DFT results

formula  space group  case  functional  remark  result
amorphous In-Ga-Zn oxide (In:Ga:Zn = 1:3:2)  -  In atom (bonded to 5 O; 2.78 Å from the defect) at interstitial H (charge -1; as a hydroxyl; nearest metals Zn at 2.2 Å, Ga at 2.5 Å, Ga at 2.7 Å, In at 2.8 Å and Ga at 3.0 Å)  r2SCAN  such values missed their lab check, which had only other elements; a learned potential made the glass; it may ionize in a larger cell; metals trap two of the electrons, and in HSE06 such forms are almost never as stable as charge +1; includes a lasting rearrangement of the glass  nuclear quadrupole interaction constant C_Q(¹¹⁵In) 196 MHz; electric-field-gradient (EFG) asymmetry η 0.53
gas-phase dissociation n-C6H14 → CH3CH2CHCH2CH2CH3 + H  -  parent molecule: hexane  PBE0-D3(BJ)//ωB97X-D3(BJ)  not checked against measurements  0 K bond dissociation energy 4.00 eV
amorphous Ga2O3  -  O atom (bonded to 4 Ga at 1.90 to 2.11 Å), defect-free, quenched sample 1  HSE06 on r2SCAN geometries  such values missed their lab check; a learned potential made the glass  nuclear quadrupole coupling constant C_Q of ¹⁷O 1.90 MHz
COOH adsorbed on Si-terminated IrSi(011) (axes b < a < c)  -  -  r2SCAN+rVV10//rev-vdW-DF2  the same calculation in rev-vdW-DF2 missed its lab check  E_form (ref. H2O(g), CH4(g), H2(g)) 0.74 eV
Al0.67Sc0.33N (wurtzite), Gd content 12.5% of cation sites  -  zero pressure, one Al26Sc16Gd6N48 SQS, single-domain state  LDA  the same calculation in r2SCAN+rVV10 missed its lab check  piezoelectric tensor component d33 39.1 pm/V; piezoelectric tensor component d31 -14.7 pm/V; piezoelectric tensor component d15 -3.0 pm/V; effective d33,f of a film clamped by its substrate, along c 16.60 pm/V
breaking of the silicon–hydrogen bond of Si(OSiH3)3-H, a cluster mimicking the native oxide of silicon, by NH3 in water  -  3 extra explicit H2O, [etchant] = 1 M, associative pathway  LC-ωPBE-D3(BJ)/SMD//B3LYP-D4  this method missed its lab check; the change with temperature is unreliable  log10 of the reaction rate per bond in 1/s from the Eyring equation at 80 °C with 1 M etchant -8.2
gas-phase DI channel e⁻ + NbO2Cl → 2e⁻ + NbOCl⁺ + O  -  -  CCSD(T)//ωB97X-D3(BJ)  not checked against measurements; some of this molecule's thresholds have a large triples correction  thermochemical threshold at 0 K 14.71 eV
bond scission of adsorbed CH3C that gives CH2C* and H* on ruthenium (0001)  -  -  optB88-vdW//rev-vdW-DF2  not checked against measurements  ΔEr (each adsorbed species calculated separately) -0.01 eV
free-standing wz-GaN(11-20) (bulk space group P6_3mc, thickness of 7 cation layers)  -  pristine surface  r2SCAN+rVV10  not checked against measurements  in-plane surface stress τ in the direction of the 5.19 Å cell vector (positive in tension) -0.81 N/m; surface stress σs perpendicular to the 5.19 Å cell vector (negative if compressive) -0.71 N/m; absolute shear surface stress along the 5.19 Å lattice vector 0.00 N/m
monoclinic HfO2, space group P21/c  -  +1% biaxial strain relative to the polar phase's (101) plane, lowest-energy orientation for this phase  PBEsol  not checked against measurements; the monoclinic phase is strongly distorted  mean high-frequency relative permittivity 4.89
N vacancy near the Si3N4/polar-GaN interfaces  -  GaN side of interface 2, the N-face (000-1) of GaN facing Si3N4, 3.3 Å in, 4 Ga neighbours  r2SCAN  one site in one model; the same calculation in HSE06 missed its lab check  E(+3/+1) − EV, with EV of GaN 0.10 eV; E(+1/0) − EV, with EV of GaN 2.25 eV
a free-standing (001) film of 6 cation layers cut from polar orthorhombic (Pca21) Hf0.5Zr0.5O2  -  polar axis c, Hf and Zr in alternate planes, in-plane lattice relaxed, with areas as cut, with 1 × (OH⁻ added on the positive face and H⁺ added on the negative face) per 26 Å² cell  HSE06 on r2SCAN+rVV10 geometries  not checked against measurements; sensitive to the arrangement of H; the k-mesh can miss a band edge  electron affinity from the bulk CBM at the positive polar surface 1.82 eV; electron affinity E_vac − EC (bulk EC, surface with negative bound polarization charge) 1.57 eV
HfF4(100) + 1 HfF4 unit  -  reaction Hf* + 4 F* + CH4(g) → HfF3(CH3)(g) + HF(g) at the added Hf atom (originally bonded to 6 F), simulation cell with a 1.52 nm² cross-section parallel to the surface  r2SCAN+rVV10  this method missed its lab check on which materials etch  total reaction energy per atom removed 4.40 eV
cristobalite-like GeSe2  I-42d  Si on Ge's site, in the growth that favours it most, with chemical potentials relative to the elements of -1.5 eV for Si and -0.9 eV for Ge  r2SCAN+rVV10 with HSE06 band edges  not checked against measurements  formation energy E_f of the defect with charge 0 for a Fermi level at the top of the valence band -0.01 eV; formation energy (EF = Eg/2) -0.01 eV
w-AlN  -  P(Al), charge -3, spin 1/2, about C1 symmetry, nucleus: P with 1 N at 1.81 Å and 3 Al at 2.43 to 2.55 Å, part of the defect and with the most spin  DD-PBE0 on HSE06 geometries  this charge is never the stable one; the isotropic part lacks core polarization  isotropic component of the phosphorus-31 hyperfine tensor 389 MHz; ³¹P anisotropic hyperfine coupling constant b (A∥ = a + 2b) 216 MHz
hydroxylated α-Al2O3(0001) surface with 15.3 bridging OH groups per nm²  -  band of the C-C stretch of CH bonded to two C and Hf (mixed with the bend of CH bonded to two C and Hf; the highest in wavenumber of 4 such; one mode per cell) at the reacting site after the step O-H* + Hf(MeCp)2Me(OMe) → O-Hf(MeCp)2(OMe)* + CH4, cell covering 1.4 square nanometres  PBEsol  the product may have lower forms  average bond length for the stretching mode 1.417 Å